Computed values

Within TASK, a Si dangling bond (backed by three Si, a model of the Pb1 centre) near the interface of SiO$_2$ on a Si(001) substrate (model #2) (1.1 Å into the Si from interface 2) (remark: one site in one model; the same calculation in HSE06 failed its lab check) is found to have a (0/-1) charge transition level above the Si VBM of 0.95 eV.